1. blue gold (AuIn2): RPBE + Boltzmann transport (remark: the same calculation in r2SCAN missed its lab check) EMFP at 295 K (ρλ product / phonon-limited resistivity) 12.4 nm, current-weighted electron MFP at 295 K 12.9 nm
2. MgAu2Ga in P6_3/mmc: r2SCAN + spin-orbit coupling + Boltzmann transport (remark: the same calculation in r2SCAN missed its lab check) electron mean free path λ along a at 295 K, from the ρλ product and the phonon-limited resistivity 16.1 nm, λc at 295 K, electron mean free path from (ρλ)_c/ρph,c 13.4 nm, current-weighted electron mean free path along the a axis at 295 K 16.8 nm, c-axis electron mean free path at 295 K (current-weighted average) 14.0 nm
3. ScRuSi in Pnma: r2SCAN + Boltzmann transport (remark: this method missed its lab check; the mean free path is too short for Boltzmann transport to be reliable) electron mean free path λ along a at 295 K, from the ρλ product and the phonon-limited resistivity 1.84 nm, electron mean free path λ along b at 295 K, from the ρλ product and the phonon-limited resistivity 2.17 nm, λc at 295 K, electron mean free path from (ρλ)_c/ρph,c 1.88 nm, current-weighted electron mean free path along the a axis at 295 K 2.06 nm, λe along b (current-weighted, T = 295 K) 2.39 nm, c-axis electron mean free path at 295 K (current-weighted average) 2.10 nm
4. B2 RuGa: RPBE + Boltzmann transport (remark: the same calculation in r2SCAN missed its lab check) EMFP at 295 K (ρλ product / phonon-limited resistivity) 4.48 nm, current-weighted electron MFP at 295 K 4.99 nm
5. C49 TiSi2 in Cmcm: RPBE + Boltzmann transport (remark: the same calculation in r2SCAN missed its lab check) electron mean free path λ along a at 295 K, from the ρλ product and the phonon-limited resistivity 13.0 nm, electron mean free path λ along b at 295 K, from the ρλ product and the phonon-limited resistivity 10.8 nm, λc at 295 K, electron mean free path from (ρλ)_c/ρph,c 13.3 nm, current-weighted electron mean free path along the a axis at 295 K 14.3 nm, λe along b (current-weighted, T = 295 K) 11.9 nm, c-axis electron mean free path at 295 K (current-weighted average) 14.3 nm
6. V2GaC in P63/mmc: PBEsol + Boltzmann transport (remark: the same calculation in r2SCAN missed its lab check) electron mean free path λ along a at 295 K, from the ρλ product and the phonon-limited resistivity 6.80 nm, λc at 295 K, electron mean free path from (ρλ)_c/ρph,c 5.54 nm, current-weighted electron mean free path along the a axis at 295 K 7.36 nm, c-axis electron mean free path at 295 K (current-weighted average) 6.03 nm
7. fluorite-type AuGa2: r2SCAN + Boltzmann transport (remark: this method missed its lab check) EMFP at 295 K (ρλ product / phonon-limited resistivity) 10.3 nm, current-weighted electron MFP at 295 K 11.2 nm
8. Li in Fm-3m: RPBE + Boltzmann transport EMFP at 295 K (ρλ product / phonon-limited resistivity) 10.6 nm, current-weighted electron MFP at 295 K 11.4 nm
9. C15 Al2Sc: RPBE + Boltzmann transport (remark: the same calculation in r2SCAN missed its lab check) EMFP at 295 K (ρλ product / phonon-limited resistivity) 7.43 nm, current-weighted electron MFP at 295 K 8.23 nm
10. B19 WIr in Pmma: RPBE + Boltzmann transport (remark: the same calculation in r2SCAN missed its lab check) electron mean free path λ along a at 295 K, from the ρλ product and the phonon-limited resistivity 5.92 nm, electron mean free path λ along b at 295 K, from the ρλ product and the phonon-limited resistivity 6.00 nm, λc at 295 K, electron mean free path from (ρλ)_c/ρph,c 7.83 nm, current-weighted electron mean free path along the a axis at 295 K 7.22 nm, λe along b (current-weighted, T = 295 K) 7.09 nm, c-axis electron mean free path at 295 K (current-weighted average) 8.72 nm
11. cubic Laves phase ZrMo2: r2SCAN + Boltzmann transport (remark: this method missed its lab check) EMFP at 295 K (ρλ product / phonon-limited resistivity) 9.33 nm, current-weighted electron MFP at 295 K 10.2 nm
12. B2 RuSi: PBEsol + Boltzmann transport (remark: the same calculation in r2SCAN missed its lab check) EMFP at 295 K (ρλ product / phonon-limited resistivity) 40.3 nm, current-weighted electron MFP at 295 K 45.1 nm
13. Zr4Al3 in P6/mmm: RPBE + Boltzmann transport (remark: the same calculation in r2SCAN missed its lab check) electron mean free path λ along a at 295 K, from the ρλ product and the phonon-limited resistivity 6.40 nm, λc at 295 K, electron mean free path from (ρλ)_c/ρph,c 7.27 nm, current-weighted electron mean free path along the a axis at 295 K 7.20 nm, c-axis electron mean free path at 295 K (current-weighted average) 7.76 nm
14. MgCu4In in F-43m: PBEsol + Boltzmann transport (remark: the same calculation in r2SCAN missed its lab check) EMFP at 295 K (ρλ product / phonon-limited resistivity) 10.0 nm, current-weighted electron MFP at 295 K 11.3 nm
15. CaCu5 in P6/mmm: r2SCAN + Boltzmann transport (remark: this method missed its lab check) electron mean free path λ along a at 295 K, from the ρλ product and the phonon-limited resistivity 17.1 nm, λc at 295 K, electron mean free path from (ρλ)_c/ρph,c 17.5 nm, current-weighted electron mean free path along the a axis at 295 K 19.3 nm, c-axis electron mean free path at 295 K (current-weighted average) 17.8 nm
16. Li2IrIn in F-43m: r2SCAN + spin-orbit coupling + Boltzmann transport (remark: the same calculation in r2SCAN missed its lab check) EMFP at 295 K (ρλ product / phonon-limited resistivity) 12.9 nm, current-weighted electron MFP at 295 K 13.8 nm
17. Hf2PbC in P63/mmc: r2SCAN + Boltzmann transport (remark: this method missed its lab check) electron mean free path λ along a at 295 K, from the ρλ product and the phonon-limited resistivity 8.01 nm, λc at 295 K, electron mean free path from (ρλ)_c/ρph,c 7.42 nm, current-weighted electron mean free path along the a axis at 295 K 8.49 nm, c-axis electron mean free path at 295 K (current-weighted average) 8.04 nm
18. Nb2AlC MAX phase: RPBE + Boltzmann transport (remark: the same calculation in r2SCAN missed its lab check) electron mean free path λ along a at 295 K, from the ρλ product and the phonon-limited resistivity 7.52 nm, λc at 295 K, electron mean free path from (ρλ)_c/ρph,c 6.29 nm, current-weighted electron mean free path along the a axis at 295 K 8.51 nm, c-axis electron mean free path at 295 K (current-weighted average) 7.04 nm
19. LiIr in P-6m2: PBEsol + Boltzmann transport (remark: the same calculation in r2SCAN missed its lab check) electron mean free path λ along a at 295 K, from the ρλ product and the phonon-limited resistivity 9.14 nm, λc at 295 K, electron mean free path from (ρλ)_c/ρph,c 6.02 nm, current-weighted electron mean free path along the a axis at 295 K 9.86 nm, c-axis electron mean free path at 295 K (current-weighted average) 9.42 nm
20. Mg2Cu in Fddd, with a the shortest axis and c the longest: PBEsol + Boltzmann transport (remark: the same calculation in r2SCAN missed its lab check) electron mean free path λ along a at 295 K, from the ρλ product and the phonon-limited resistivity 23.6 nm, electron mean free path λ along b at 295 K, from the ρλ product and the phonon-limited resistivity 21.4 nm, λc at 295 K, electron mean free path from (ρλ)_c/ρph,c 23.6 nm, current-weighted electron mean free path along the a axis at 295 K 25.0 nm, λe along b (current-weighted, T = 295 K) 23.0 nm, c-axis electron mean free path at 295 K (current-weighted average) 25.6 nm
21. NiAs-type RhTe: RPBE + Boltzmann transport (remark: the same calculation in r2SCAN missed its lab check) electron mean free path λ along a at 295 K, from the ρλ product and the phonon-limited resistivity 4.33 nm, λc at 295 K, electron mean free path from (ρλ)_c/ρph,c 3.35 nm, current-weighted electron mean free path along the a axis at 295 K 4.41 nm, c-axis electron mean free path at 295 K (current-weighted average) 3.94 nm
22. Pd2Be in I4/mmm: r2SCAN + spin-orbit coupling + Boltzmann transport (remark: the same calculation in r2SCAN missed its lab check) electron mean free path λ along a at 295 K, from the ρλ product and the phonon-limited resistivity 29.4 nm, λc at 295 K, electron mean free path from (ρλ)_c/ρph,c 20.8 nm, current-weighted electron mean free path along the a axis at 295 K 32.0 nm, c-axis electron mean free path at 295 K (current-weighted average) 22.5 nm
23. cubic TaC: RPBE + Boltzmann transport (remark: the same calculation in r2SCAN missed its lab check; the phonons aren't converged; the mean free path is too short for Boltzmann transport to be reliable) EMFP at 295 K (ρλ product / phonon-limited resistivity) 3.87 nm, current-weighted electron MFP at 295 K 3.99 nm
24. ScGe in Cmcm: RPBE + Boltzmann transport (remark: the same calculation in r2SCAN missed its lab check) electron mean free path λ along a at 295 K, from the ρλ product and the phonon-limited resistivity 7.64 nm, electron mean free path λ along b at 295 K, from the ρλ product and the phonon-limited resistivity 8.44 nm, λc at 295 K, electron mean free path from (ρλ)_c/ρph,c 6.40 nm, current-weighted electron mean free path along the a axis at 295 K 7.84 nm, λe along b (current-weighted, T = 295 K) 8.64 nm, c-axis electron mean free path at 295 K (current-weighted average) 7.03 nm
25. Mg2Ni3Si Laves phase: r2SCAN + Boltzmann transport (remark: this method missed its lab check) electron mean free path λ along a at 295 K, from the ρλ product and the phonon-limited resistivity 11.7 nm, λc at 295 K, electron mean free path from (ρλ)_c/ρph,c 13.3 nm, current-weighted electron mean free path along the a axis at 295 K 14.2 nm, c-axis electron mean free path at 295 K (current-weighted average) 14.6 nm
26. Al5W in P6_322: r2SCAN + Boltzmann transport (remark: this method missed its lab check) electron mean free path λ along a at 295 K, from the ρλ product and the phonon-limited resistivity 23.7 nm, λc at 295 K, electron mean free path from (ρλ)_c/ρph,c 21.1 nm, current-weighted electron mean free path along the a axis at 295 K 24.2 nm, c-axis electron mean free path at 295 K (current-weighted average) 23.4 nm
27. LiAg2Al in Fm-3m: r2SCAN + spin-orbit coupling + Boltzmann transport (remark: the same calculation in r2SCAN missed its lab check) EMFP at 295 K (ρλ product / phonon-limited resistivity) 18.3 nm, current-weighted electron MFP at 295 K 19.1 nm
28. TiRh3 in Pm-3m: r2SCAN + Boltzmann transport (remark: this method missed its lab check) EMFP at 295 K (ρλ product / phonon-limited resistivity) 5.96 nm, current-weighted electron MFP at 295 K 7.22 nm
29. ScRu3C in Pm-3m: RPBE + Boltzmann transport (remark: the same calculation in r2SCAN missed its lab check) EMFP at 295 K (ρλ product / phonon-limited resistivity) 6.51 nm, current-weighted electron MFP at 295 K 8.33 nm
30. Heusler Ni2ScAl: RPBE + Boltzmann transport (remark: the same calculation in r2SCAN missed its lab check) EMFP at 295 K (ρλ product / phonon-limited resistivity) 6.48 nm, current-weighted electron MFP at 295 K 6.99 nm
31. Cu3Sn in P63/mmc: r2SCAN + spin-orbit coupling + Boltzmann transport (remark: the same calculation in r2SCAN missed its lab check) electron mean free path λ along a at 295 K, from the ρλ product and the phonon-limited resistivity 12.9 nm, λc at 295 K, electron mean free path from (ρλ)_c/ρph,c 15.3 nm, current-weighted electron mean free path along the a axis at 295 K 13.5 nm, c-axis electron mean free path at 295 K (current-weighted average) 16.2 nm
32. Ag: r2SCAN + Boltzmann transport EMFP at 295 K (ρλ product / phonon-limited resistivity) 49.2 nm, current-weighted electron MFP at 295 K 50.7 nm